1. the reaction HCOOH* → COOH* + H* on Mo(321) precovered with 6.3 Br per nm², 1.11 nm² cell: harmonic transition-state theory on optB88-vdW//rev-vdW-DF2 (remark: the same calculation in rev-vdW-DF2 missed its lab check on clean surfaces' barriers) log10 of the rate constant of the forward reaction in s⁻¹ at 200 °C 8.7, log10 of the rate constant of the forward reaction in s⁻¹ at 300 °C 9.4, log10 of the rate constant of the forward reaction in s⁻¹ at 400 °C 9.9, log10 kb (s⁻¹ per site, unit coverages) at 300 °C 3.8